HISS run on carbon in Fd3̄m, Be–vacancy defect pair (BeC–VC), total magnetization (μB): 1 for q = +1, 0 for q = 0 (remark: such values missed their lab check) finished: relaxation energy (charge +1, from the geometry of charge 0) = 0.22 eV, Huang Rhys factor (charge +1, from the geometry of charge 0) = 3.4, effective phonon energy (charge +1, along the +1/0 configuration coordinate) = 65 meV, relaxation energy (charge 0, from the geometry of charge +1) = 0.24 eV, Huang Rhys factor (charge 0, from the geometry of charge +1) = 3.5, effective phonon energy (charge 0, along the +1/0 configuration coordinate) = 69 meV
r²SCAN+rVV10//rev-vdW-DF2 run on reaction NiCl2* → NiCl* + Cl* on Ni-terminated δ-Ni2Si(100) (axes b < a < c) precovered with 5.7 Cl per nm², surface cell area 1.05 nm² (remark: the same calculation in rev-vdW-DF2 missed its lab check on clean surfaces' barriers; an adsorbed state may be short-lived; it may split as it lands; the saddle has no imaginary mode on a rigid slab) finished: activation barrier from the adsorbed reactant = 0.76 eV
DFT-r2SCAN run on amorphous In-Ga oxide (In:Ga = 3:1), O atom (bonded to 3 In; 2.84 Å from the defect) at interstitial H (charge -1; as H on metal; nearest metals In at 1.8 Å, In at 1.9 Å, In at 2.9 Å, In at 3.2 Å and In at 3.3 Å) (remark: such values missed their lab check; a learned potential made the glass; usually not the lowest form at this charge) finished: quadrupole coupling C_Q of ¹⁷O = 6.62 MHz, field-gradient asymmetry η = 0.35
DFT-r2SCAN run on a-In-Ga-O (cation ratio In:Ga = 2:1), 12 non-hydroxyl O atoms (those within 4 Å of the defect) at interstitial H (charge +1; as a hydroxyl; nearest metals Ga at 2.3 Å, In at 2.4 Å, Ga at 2.6 Å, In at 3.0 Å and In at 3.4 Å) (remark: not checked against measurements; a learned potential made the glass; without the cell's charged background, about 0.2 eV higher per unit of positive charge) finished: mean initial-state O 1s binding-energy shift (relative to the same atoms without the defect) = 0.06 eV
DFT-r2SCAN run on a Ga dangling bond (backed by two As and one O) with added Cl near the interface of Al2O3 on cation-terminated In0.5Ga0.5As(001), 0.3 Å into the In0.5Ga0.5As from interface 2, the lower cation-terminated (001) face of In0.5Ga0.5As against Al2O3 (remark: one site in one model; the site was built around H, so may be tight; a lower structure may be missing; the passivant also bonds to other atoms; not checked against measurements) finished: binding energy (positive if bound) relative to a free Cl atom (charge 0 before and after) = 4.06 eV, binding energy (positive if bound) relative to a free Cl atom (Fermi level at the VBM of In0.5Ga0.5As) = 3.19 eV, binding energy (positive if bound) relative to a free Cl atom (Fermi level at mid-gap of In0.5Ga0.5As) = 3.28 eV, binding energy (positive if bound) relative to a free Cl atom (Fermi level at the CBM of In0.5Ga0.5As) = 3.38 eV
one-shot HSE06 on r²SCAN+rVV10 orbitals and geometries run on free-standing TiO₂ in the rutile structure (P42/mnm, (110) slab, thickness = 6 cation layers), p(2×1), clean surfaces, 1 Be on Ti sites plus 1 O vacancy per 38 Å², dopants one cation layer below the surface (remark: not checked against measurements; one-shot gaps come out too wide in this compound; the k-mesh can miss a band edge) finished: electron affinity (face near the dopants) = 4.38 eV, electron affinity (far face) = 4.34 eV, calculated band gap (counting any surface states) = 4.03 eV
r²SCAN on r²SCAN+rVV10 geometries run on hydroxylated m-ZrO₂(001) at a bridging OH coverage of 7.5 nm⁻², C atom (in C9H24N3Zr; bonded to 3 H and C; one of 3 alike) of the adsorbed product of the step O-H* + Zr(NEtMe)4 → O-Zr(NEtMe)3* + HNEtMe, areal coverage of 0.93 per square nanometer (remark: the product may have lower forms) finished: Bader charge of C (ground state) = -0.02 e, Bader charge of C (with the core hole, counting its charge) = -1.14 e, adsorbate's gain of Bader electrons with the core hole (which overstates the charge transfer) = 0.14, range of the initial-state C 1s shifts over the like atoms (highest less lowest) = 0.19 eV
PBEsol on rescaled r²SCAN geometries run on titanium in P6₃/mmc, self-supporting film (orientation (0001), thickness 1.86 nm), 8-layer slab (remark: this method missed its lab check on elements' work functions) finished: work function = 4.51 eV
ωB97M-V//ωB97X-D3(BJ) run on pre-reaction complex of the gas-phase oxidative addition CuCl + HBr → CuHBrCl, spin singlet (remark: not checked against measurements) finished: enthalpy at 298 K relative to the separated reactants = -81.0 kJ/mol
DFT-r2SCAN run on θ-aluminum oxide, O monovacancy (VO), on O bonded to 3 Al at 1.79 Å on average, magnetization 1 μB per cell at charge +1 and 0 μB per cell at charge 0, not the lowest-energy form at charge +1 (remark: one charge is never the lowest (negative U); such energies were too low in their lab check) finished: vertical emission energy if radiative (electron capture at charge +1) = 2.09 eV, vertical photoionization energy (electron release from charge 0) = 5.09 eV, vertical emission energy if radiative (hole capture at charge 0) = 0.48 eV, vertical photoionization energy (hole release from charge +1) = 3.48 eV
optB88-vdW on rev-vdW-DF2 geometries run on bare tetragonal SrTiO3(001), SrO-ended, ordered monolayer of the alcohol C10H5F17O (R-OH → RO* + H*, R = 1H,1H,2H,2H-perfluorodecyl, H* on a surface anion), 1-molecule cell, 3.3 molecules/nm² (remark: not checked against measurements) finished: reaction energy per molecule (from the uncoated surface and the gas, negative if favourable) = -2.52 eV
DFT-r2SCAN run on silicon carbide in P6₃mc, F replacing C at an edge-type threading dislocation with an a-type Burgers vector, 4H form, slip vector 1/3⟨11-20⟩ on (11̄00), line sense along [0001], best core structure found by energy, defect repeat distance along the line 10.1 Å finished: distance from F to its nearest atom (at the core, charge 0) = 1.59 Å, Löwdin charge of F (at the core, charge 0) = -0.47 e, Hirshfeld moment of F (at the core, charge 0) = 0.05 μB, distance of its best site from the core's centre (charge 0) = 0.8 Å, excess Voronoi volume of its best site in the clean core (charge 0) = 17.8 %